Q: What does DFT-r2SCAN give for Y2S3 (yttrium sulfide) (C2/c) (remark: without LO-TO splitting)?
A: The highest zone-center phonon is 322 cm-1.